Simulation summary

wurtzite BeO, B atom occupying an O lattice site, charge -3, no free-carrier scattering, 1e20 defects/cm³, 300 K, relaxation-time approximation by r²SCAN + T-matrix and Boltzmann transport (remark: this method missed its lab check on dopants that give free carriers; the defect's scattering is probably a little low) -> phonon frequency (below which 50% of the heat is carried) 5.7 THz, phonon mean free path (below which 50% of the heat is carried) 80 nm